| crystal | symmetry | system | theory | remark | F–Si bond length at the defect (64-site supercell, single k-point) [Å] |
|---|---|---|---|---|---|
| diamond cubic Si | Fd-3m, cubic | substitutional Pt impurity neighboring a F interstitial, defect charge -1, near-Cs geometry, strictly C1 | RPBE at r²SCAN's lattice | further local modes may be missing | 1.666 |